compound & symmetry & system & functional & remark & electron band mass [mₑ] \\
\hline
Pb5SSe4 & Immm & - & DFT (r2SCAN) & doubtful & 0.16 \\
InSe & - & sheet & DFT (LDA) & - & 0.17 \\
W3MoTe8 & P-6m2, no. 187 & uniaxial strain ε = +1.2% along [11-20] & DFT-PBE & doubtful & 0.80 \\
LuScSi2O7 & C2, no. 5 & under biaxial strain of +2.4% in the (100) plane & DFT-PBE & - & 2.51 \\
SrCaC2O6 & Pmc21, no. 26 & under biaxial strain of +0.75% in the (001) plane & DFT-PBE & - & 1.20 \\
HfZr3O8 & Amm2, no. 38 & - & mBJ & - & 1.12 \\
Sn3N4 & I-43d & - & DFT (LDA) & - & 0.10 \\
Pb2HfTiO6 & P4mm & - & DFT-PBEsol & doubtful & 0.47 \\